Computed values

| formula | space group | case | functional | remark | result |
|---|---|---|---|---|---|
| α-cristobalite SiO2(101) with 4.9 single silanols per nm² | - | band of the Al-O stretch of OH bonded to Al and Hf (mixed with the Hf-O stretch of OH bonded to Al and Hf; Hf-O stretch of OH bonded to Hf and Si; one mode per cell) at the reacting site after the step Hf-O-H* + AlMe3 → Hf-O-AlMe2* + CH4 (earlier: HfCl4 binds at O-H and loses Cl as HCl, then H2O replaces the grafted group's Cl with OH, releasing HCl (three times)), 1.6 nm² cell | r2SCAN+rVV10 | the product may have lower forms; less sure, as it couples to atoms that were held | contrib. of named motion to band 44 % |
| amorphous In-Ga-O with In:Ga = 1:1 | - | O atom (bonded to 2 In and 1 Ga at 1.90 to 2.12 Å), defect-free, quenched sample 6 | r2SCAN with semicore states | such values missed their lab check; a learned potential made the glass | ¹⁷O quadrupolar coupling constant C_Q 4.81 MHz |
| cubic cobalt (Co) | Fm-3m, no. 225 | in shear on (111) along [1-10], other stresses relaxed | RPBE | not checked against measurements | shear strain (engineering) at peak stress 12.2 % |
| amorphous Ga2O3 (a-Ga2O3) | - | O atom (bonded to 3 Ga; 3.46 Å from the defect) (the lower in shift of 2 such) at interstitial H (charge +1; as a hydroxyl; nearest metals Ga at 2.4 Å, Ga at 2.4 Å, Ga at 2.5 Å, Ga at 2.5 Å and Ga at 2.6 Å) | r2SCAN | not checked against measurements; a learned potential made the glass; without the cell's charged background, about 0.2 eV higher per unit of positive charge; with the core hole its sign may differ | O 1s binding energy shift in the initial-state approximation, relative to the O mean in the pristine film 0.06 eV; initial-state contribution to the O 1s binding energy shift, referenced to the same atom with no defect present 0.59 eV |
| hexagonal germania | - | Al_Ge–P_Ge pair, in its lowest form at each charge | HSE06 | not checked against measurements | charge-state +1 relaxation volume, Fermi level pinned to the valence band edge -7.7 Å^3; relaxation volume at charge +1, Fermi level at the bottom of the conduction band 1.3 Å^3 |
| ZnO (P63mc) with Ge on 2.78% of the Zn sites (1.2×10²¹ cm⁻³) | - | periodic array of neutral dopants, at the undoped r2SCAN lattice, site symmetry 3m, no spin-orbit coupling | HSE06 on r2SCAN geometries | this method missed its lab check; another form is close in energy, and other methods may prefer it | calculated doping-induced band gap change between the host-like band edges -0.363 eV |
| reaction Rh(hfac)(CO)2* → Rh(CF3C(O)CC(CF3)O)(CO)2* + H* on Rh(100) | - | hfac: hexafluoroacetylacetonate | harmonic transition-state theory on RPBE//rev-vdW-DF2 | - | log10 of the forward rate coefficient in s⁻¹ at 200 °C 1.8; log10 of the forward rate coefficient in s⁻¹ at 300 °C 3.9; log10 of the forward rate coefficient in s⁻¹ at 400 °C 5.3; 300 °C reverse rate constant per site at unit coverages, log10(k/s⁻¹) 4.1; log10 of the reactive uptake coefficient per gas-surface collision at T = 300 °C -3.5 |
| Al/Ru-terminated RuAl(110) with adsorbed AlHCl2 | - | - | detailed balance with unit sticking on r2SCAN+rVV10//rev-vdW-DF2 | the same calculation in rev-vdW-DF2 missed its lab check on binding energies; some starts fell apart, so it may be short-lived; the slab's lower magnetic state isn't used | log10 k_des (s⁻¹) at 200 °C -17.8; log10 k_des (s⁻¹) at 300 °C -11.9; log10 k_des (s⁻¹) at 400 °C -7.7 |
| amorphous oxide with a metal composition of In:Ga:Zn = 1:3:6 | - | Ga atom (bonded to 4 O; 3.51 Å from the defect) at an O vacancy (charge +2; the missing O was bonded to 2 Ga and 1 Zn; nearest metals Ga at 1.6 Å, Ga at 2.0 Å, Zn at 2.4 Å, Ga at 3.3 Å and Zn at 3.3 Å) | LAK on r2SCAN geometries | such values missed their lab check; a learned potential made the glass; includes a lasting rearrangement of the glass | ⁷¹Ga quadrupolar coupling constant C_Q 15.5 MHz |
| amorphous In-Ga-O with In:Ga = 1:5 | - | Ga atom (bonded to 3 O and 1 H; to 4 O without the defect; 1.79 Å from the defect) at an O vacancy holding two H (charge +2; as one H on metal and a hydroxyl; the missing O was bonded to 1 In and 2 Ga; nearest metals Ga at 1.8 Å, Ga at 1.9 Å, In at 2.5 Å, Ga at 3.2 Å and Ga at 3.6 Å) | LAK on r2SCAN geometries | such values missed their lab check; a learned potential made the glass | ⁷¹Ga quadrupolar coupling constant C_Q 43.9 MHz |
| missing Si atom near the interface of pseudomorphic Si on Si0.75Ge0.25(001) | - | 2.1 Å into the Si0.75Ge0.25 from interface 1, at a site bonded to 4 Si | r2SCAN | one site in one model; one charge is only metastable; a nearby site is lower; a lower state of another sort isn't counted; the same calculation in HSE06 missed its lab check | energy of the +2/+1 transition level relative to the valence-band edge of Si0.75Ge0.25 -0.21 eV; energy of the +1/0 transition level relative to the valence-band edge of Si0.75Ge0.25 -0.07 eV |
| a single Au adatom at an A step (with a square microfacet) of Hf(0001) | - | - | transition-state theory on RPBE with PBEsol's prefactor | the same calculation in r2SCAN+rVV10 missed its lab check on barriers; the slab's magnetism may be an artefact | adatom jump rate per path on the terrace at 25 °C 1.2e+08 s⁻¹; adatom jump rate per path on the terrace at 100 °C 8.1e+08 s⁻¹; adatom jump rate per path on the terrace at 250 °C 6.9e+09 s⁻¹; adatom jump rate per path on the terrace at 400 °C 2.3e+10 s⁻¹ |
| amorphous oxide with a metal composition of In:Ga:Zn = 2:3:1 | - | O atom (bonded to 1 In and 2 Ga; to 2 In and 2 Ga without the defect; 2.22 Å from the defect) at an O vacancy holding two H (charge +2; as one H on metal and a hydroxyl; the missing O was bonded to 2 In and 2 Ga; nearest metals Ga at 1.9 Å, Ga at 2.4 Å, In at 2.5 Å, In at 3.0 Å and In at 3.4 Å) | LAK on r2SCAN geometries | such values missed their lab check; a learned potential made the glass | ¹⁷O quadrupolar coupling constant C_Q 5.04 MHz |
| cubic BAs | F-43m | Cr on B's site, in its lowest form at each charge | r2SCAN | not checked against measurements | charge-state +1 relaxation volume, Fermi level pinned to the valence band edge 15.6 Å^3; relaxation volume at charge +1, Fermi level at the bottom of the conduction band 14.5 Å^3; rate of change of the formation energy with equibiaxial tensile strain in (001), charge +1, Fermi level at the top of the valence band -211 meV/%; linear coefficient of E_f(ε) for uniaxial stress in the [110] direction, ε > 0 in tension, charge state +1, εF at the VBM -104 meV/% |
| pristine Ru(0001) | - | Si atom (in C3H9Si; bonded to 3 C, and to 3 Ru of the surface) of the adsorbed product of the step SiMe3(NMe2) → SiMe3* + NMe2*, coverage 0.99 per nm² | RPBE ΔSCF on r2SCAN+rVV10 geometries | its lab check passed, but had no case like this; the product may have lower forms | binding energy of the Si 2p3/2 photoemission line (zero at the Fermi level, calibrated using one measured line) 99.76 eV |
| Co/Ag(100), single adatom at a close-packed step | - | - | r2SCAN+rVV10 | this method missed its lab check on barriers | terrace migration energy for hopping, upper terrace 0.659 eV; Ed for hopping along the lower side of the step edge 0.432 eV; step-down diffusion barrier via the hopping mechanism, relative to the upper-edge site 0.901 eV; Schwoebel barrier for hopping over the step edge (descent saddle less terrace saddle) 0.305 eV; Ea for step descent by exchange (initial state at the upper step edge) 0.322 eV; Ehrlich–Schwöbel barrier via atomic exchange (saddle-point energy at the step minus that on the terrace) -0.274 eV |
| Si substituting for C close to the interface between Al2O3 and 4H-SiC(0001) | - | 5.8 Å into the 4H-SiC from interface 2, the C face, (000-1), of 4H-SiC against Al2O3, at a site bonded to 4 Si | HSE06 | one site in one model | total spin moment in charge state 0 0.00 Bohr magnetons; d(Si–Si), shortest bond of the Si atom, q = 0 2.153 Å; Q(Si) from IAO analysis, charge state 0 -0.26 e |
| hexagonal Laves phase Os2Y | - | (10-10) top surface, current along [-12-10], single crystal with fully diffuse surfaces | PBEsol + a Boltzmann size-effect model | not checked against measurements; its bulk resistivity comes from a calculation that missed its lab check; the phonons aren't converged; the lattice has imaginary phonons at 295 K in one or more functionals; the mean free path is too short for Boltzmann transport to be reliable | electrical resistivity as a 5 nm thin film at 295 K 99.2 uOhm cm; electrical resistivity as a 10 nm thin film at 295 K 92.5 uOhm cm; electrical resistivity as a 20 nm thin film at 295 K 89.4 uOhm cm |
| β-silicon nitride | P63/m, no. 176 | Al_Si–O_N pair, in its lowest form at each charge | HSE06 | not checked against measurements | lowest principal value of the force dipole tensor at defect charge q = 0 (positive when it dilates the crystal) 1.8 eV; intermediate eigenvalue of the elastic dipole tensor in charge state 0 (positive for lattice expansion) 4.7 eV; elastic dipole tensor, max. principal value (q = 0, > 0 for expansion) 6.5 eV |
| gaseous Ti(NCO)(NMe2)3⁻ | - | doublet, anion of: tris(dimethylamido)(isocyanato)titanium | ωB97X-D3(BJ) | - | Ti partial atomic charge (Hirshfeld) 0.47 e; Hirshfeld charge on the isocyanato ligand -0.51 e; minimum Hirshfeld fragment charge q(NMe₂) of one dimethylamido ligand -0.32 e; highest sum of Hirshfeld atomic charges within one dimethylamido ligand -0.31 e; unpaired spin population on titanium from Hirshfeld analysis 0.88; Hirshfeld-partitioned spin on the isocyanato ligand 0.04 |
| bare Nb(110) | - | ordered monolayer of the carboxylic acid C13H26O2 (R-COOH → RCOO* + ½ H2, R = dodecyl), 5.21 molecules per nm², 2 per cell | optB88-vdW on rev-vdW-DF2 geometries | not checked against measurements; a carboxylate has bent over, and binds through its carbon too | grafting energy per molecule from the vapour onto the ungrafted surface (favourable when negative) -4.31 eV |
| hexagonal boron nitride | - | Mg_B–V_N pair, at the measured lattice, charge +1, spin 1/2, about Cs symmetry, nucleus: N with 2 B at 1.42 Å and 1 Mg at 1.98 Å, with the most spin, mean of 2 alike | r2SCAN on HSE06 geometries | in a test radical the isotropic part was over 25% off the all-electron value | a_iso(¹⁴N) 49.2 MHz; axial part b of the ¹⁴N hyperfine interaction (A∥ = a_iso + 2b) 20.5 MHz |
| MoN | Pnma | Y migration by the vacancy mechanism, on Mo's site, paired with a vacancy of Mo, axes b < c < a | RPBE on r2SCAN geometries | not checked against measurements; the perfect host can distort, which makes this less sure; a structure wasn't relaxed in its final electronic state | Eb(solute–vacancy), with Eb > 0 for attraction 0.83 eV |
| pristine p(2×2)-reconstructed Ge(100) with buckled dimers | - | C atom (bonded to H and 2 C, and to Ge of the surface) of intact adsorbed pyrrole, coverage 0.78 per nm² | PBEsol ΔSCF on r2SCAN+rVV10 geometries | not checked against measurements | core-level C 1s binding-energy shift (relative to C bonded to H and 2 C in gaseous pyrrole) -0.16 eV |